Cd4HgTe5 (Cm), (010) surface, 6.9 Å film by DFT-PBEsol => electron affinity χ 3.8 eV
PtOF2, Se_F defect (2-fold site) in a sheet, 1 in 16 by DFT-PBEsol (remark: doubtful) => electron affinity χ 7.1 eV
paratellurite (TeO2), (100) surface plane, 12.1 Å film by DFT-PBEsol => electron affinity χ 2.9 eV
BaMo3Te3 (P63/m), (0001) surface, 6.8 Å film by DFT-HSE06 (remark: doubtful) => electron affinity χ 2.8 eV
AlTlPo2 (101) (I4/mcm, no. 140), 10.7 Å film by mTASK => electron affinity χ 2.9 eV
AuInAs2 (010) (C2/m, no. 12), 3.7 Å film by r2SCAN+SOC => electron affinity χ 4.4 eV
K2SCl4Br2 (I4/m), (101) surface, 11.3 Å film by DFT-PBEsol => electron affinity χ 4.4 eV
GaAgP2S6 (C2, no. 5), free-standing 2D crystal, 1 layer by rVV10 => electron affinity χ 4.8 eV
BiAsSe (110) (Pnma, no. 62), 5.2 Å film by DFT-HSE06 => electron affinity χ 3.1 eV
MoWSSe3 (P21/m, no. 11), free-standing 2D crystal, 2 layers by r2SCAN+D3(BJ)-ATM => electron affinity χ 3.7 eV
ZrHfS4 (C2/m, no. 12), free-standing 2D crystal, 2 layers by r2SCAN+rVV10 => electron affinity χ 5.3 eV
GaKPo2 (101) (I4/mcm, no. 140), 5.5 Å film by HISS => electron affinity χ 2.6 eV